Computed values

We ran ωB97X-D3(BJ) on the gas-phase addition WOCl4 + H2O → W(OH)2Cl4 and found that its hydrogen–oxygen distance across the broken bond in the product is 4.22 angstrom, its Mayer bond order (MBO) of the cleaved H–O bond in the product is 0.00, its W-O distance in the product (new bond) is 1.84 angstrom, its Mayer bond order (MBO) of the newly formed W–O bond in the product is 1.32, its H-O distance in the product (new bond) is 0.97 angstrom and its Mayer bond order (MBO) of the newly formed H–O bond in the product is 0.92.
We ran ωB97X-D3(BJ) on the transition state of the gas-phase protolysis Cu(acac)2 + HCOOH → Cu(HCOO)(acac) + Hacac (doublet path; Hacac: acetylacetone (enol), acac: acetylacetonate) and found that its forming H–O bond length is 1.00 angstrom and its Mayer bond order (MBO) of the H–O bond being formed is 0.86.
We ran ωB97X-D3(BJ) on the transition state of the gas-phase protolysis Pt(acac)2 + N2H4 → Pt(NH2NH)(acac) + Hacac (singlet path; Hacac: acetylacetone (enol), acac: acetylacetonate) and found that its forming H–O bond length is 0.99 angstrom and its Mayer bond order (MBO) of the H–O bond being formed is 0.82.
We ran ωB97X-D3(BJ) on the gas-phase reaction Ru(C2H5)Cp(CO) + SiF(OH)(OSiH3)2 → RuH(OSiF(OSiH3)2)(C2H5)Cp(CO) (second reactant: a molecular model of a silanol beside a fluoride; surface modeled: silica) (remark: a species has a lower, rearranged form) and found that its hydrogen–oxygen distance across the broken bond in the product is 2.31 angstrom, its Mayer bond order (MBO) of the cleaved H–O bond in the product is 0.00, its Ru-H distance in the product (new bond) is 1.58 angstrom, its Mayer bond order (MBO) of the newly formed Ru–H bond in the product is 0.77, its Ru-O distance in the product (new bond) is 2.06 angstrom and its Mayer bond order (MBO) of the newly formed Ru–O bond in the product is 0.55.
We ran ωB97X-D3(BJ) on the transition state of the gas-phase reaction MoOF4 + Si(OH)(CH3)(OSiH3)2 → Mo(OSi(CH3)(OSiH3)2)(OH)F4 (singlet path; second reactant: a molecular model of a silanol beside a methyl; surface modeled: a low-k organosilicate) and found that its d(H–O) of the breaking bond is 1.31 angstrom, its Mayer bond order of the breaking H–O bond is 0.31, its forming Mo–O bond length is 2.04 angstrom, its Mayer bond order (MBO) of the Mo–O bond being formed is 0.69, its forming H–O bond length is 1.14 angstrom and its Mayer bond order (MBO) of the H–O bond being formed is 0.57.
When the gas-phase reaction MoOF4 + Si(OOH)(OSiH3)3 → Mo(OOSi(OSiH3)3)(OH)F4 (second reactant: a molecular model of a hydroperoxide; surface modeled: silica) is calculated with ωB97X-D3(BJ), the hydrogen–oxygen distance across the broken bond in the product is 2.22 angstrom, the Mayer bond order (MBO) of the cleaved H–O bond in the product is 0.00, the Mo-O distance in the product (new bond) is 1.94 angstrom, the Mayer bond order (MBO) of the newly formed Mo–O bond in the product is 0.90, the H-O distance in the product (new bond) is 0.99 angstrom and the Mayer bond order (MBO) of the newly formed H–O bond in the product is 0.87.
When the product complex of the gas-phase protolysis Ir(acac)(CO)2 + H2O2 → Ir(OOH)(CO)2 + Hacac (singlet; Hacac: acetylacetone (enol), acac: acetylacetonate) is calculated with ωB97X-D3(BJ), the d(H–O) for the bond formed by the reaction is 0.99 angstrom and the Mayer bond index of the H-O bond that the reaction creates is 0.90.
We ran ωB97X-D3(BJ) on the encounter complex of MoOF4 and B(OH)(OSiH3)2 on the gas-phase pathway to Mo(OB(OSiH3)2)(OH)F4 (singlet; second reactant: a molecular model of boron's hydroxyl; surface modeled: silica) and found that its d(H–O) for the bond broken by the reaction is 0.97 angstrom, its H-O Mayer bond order (bond broken by the reaction) is 0.87, its d(Mo–O) for the bond formed by the reaction is 2.40 angstrom, its Mayer bond index of the Mo-O bond that the reaction creates is 0.20, its d(H–O) for the bond formed by the reaction is 4.42 angstrom and its Mayer bond index of the H-O bond that the reaction creates is 0.00.